Calculated properties

Q: What does PBEsol give for the (11-20) surface of Mg4SiGe in R-3m (4.5 Å film)?
A: The electron affinity (EA) is 3.41 eV.

Task: estimate the LDA result for tetragonal tungsten silicide in I4/mmm.
Answer: formation energy per atom -0.43 eV/atom
When it is measured, the formation enthalpy is -22.4 kcal/mol (tetragonal).

Task: estimate the r²SCAN result for Ta substituting for W in WO3 in Pmmn (under -1% of biaxial strain in the (100) plane, 1 in 8).
Answer: largest atomic spin magnetic moment 0.069 μ_B

Q: What does PBE+D3 give for a nanosheet of BiSbTe3 in P2/m (1 layer thick) (remark: doubtful)?
A: The energy of cleavage is 0.38 J/m².